Computed values

W2Mn3Fe (P63/mmc, no. 194) by r²SCAN -> formation energy 0.1 eV per atom
Cs2CoPu3O12 (R-3m, no. 166) by r²SCAN -> formation energy -2.3 eV per atom
C22H22CuN8O4 (P-1, no. 2) by r²SCAN+rVV10 -> formation energy -0.1 eV per atom
KInGe2Cl8 (P-1) by r²SCAN+rVV10 -> formation energy -1.3 eV per atom